Computed values

amorphous SiO2 (4.1 F nm⁻²), ligand transfer F* + SiCl(CH3)3 → Cl* + SiF(CH3)3, which hands Cl to a top Si atom (originally bonded to 3 O and 1 F), 1.45 nm² cell / r2SCAN+rVV10 (remark: this method missed its lab check on barriers; one patch of a glass that a learned potential made; the surface is metastable, as it has a lower form) / reaction barrier with respect to the adsorbed reactant: 1.76 eV / energy of the transition state relative to the isolated reactants: 1.35 eV / Ea,rev (from the adsorbed products): 1.39 eV / effective barrier including desorption, defined as the largest rise from any state to a later state: 1.76 eV